Simulation summary

## TiSb2, slab model of the (101) surface, about 11 Å thick, with Al for the outermost Sb
r2SCAN results
D(E) averaged from about 0.2 eV below to about 0.2 eV above EF: 0.493 states/eV per atom

## GdYN2 (110) in P4/mmm, #123, 4.9 Å film
PBEsol results
mean nearest-neighbour distance: 2.247 angstrom
slab thickness between the outermost nuclei: 2.398 angstrom
shortest interatomic distance d_min: 2.227 angstrom